DFT results

Crystal & Space group & Case & Method & Remark & Result \\
\hline
diamond cubic silicon & Fd-3m & Mn on a lattice site (MnSi), charge 0, spin 3/2, about C3v symmetry, nucleus: Si with 4 Si at 2.36 to 2.37 Å, 5.94 Å from the atom with the most spin, mean of 6 alike & DFT-HSE06 & may be spin-contaminated & integrated spin magnetization in the atom's Voronoi volume -0.024 electrons; s-orbital spin population in the atom's PAW sphere -0.001 electrons; Np↑ − Np↓ in the atom's PAW sphere -0.010 electrons; d contribution to the site's PAW-sphere spin magnetisation -0.001 electrons \\
4H-silicon carbide & P6_3mc & Si monovacancy next to a Cl-on-C substitution (VSi–ClC), 4H polytype, charge +2, spin 3/2, on the hexagonal site of Si and the quasi-cubic site of C, about Cs symmetry, nucleus: C with 4 Si at 1.88 to 1.89 Å, 2.9 Å from the atom with the most spin, mean of 3 alike & r2SCAN on HSE06 geometries & a state with opposed spins is lower; the ground state is unsure & integrated spin magnetization in the atom's Voronoi volume 0.044 electrons \\